Computed values

## Cs3TaSe5 [#176]
HSE06 results
calculated bandgap energy: 0.00 eV

## MnFeO2(OH)2 [#4]
r²SCAN results
net spin moment: 0.00 μB/atom

## Li4Mn2P2S [#129]
r²SCAN results
E_f: -1.02 eV atom⁻¹

## ScNbO4 [#30]
r²SCAN results
average volume per atom: 11.7 Å3/atom

## TmNi3BeB [#191]
PBE results
remark: 4f levels left out
calculated bandgap energy: 0.00 eV

## Na3CrCl6 [#163]
r²SCAN results
average volume per atom: 24.1 Å3/atom

## Sc2MnFeC2 [#111]
r²SCAN results
E_f: -0.35 eV atom⁻¹

## Co2(AsO4)Cl [P21/m]
r²SCAN results
largest atom-resolved magnetic moment: 2.53 μ_B
volume magnetization μ_0M: 0.00 T
min(E_non-FM) − E_FM: -17 meV per magnetic atom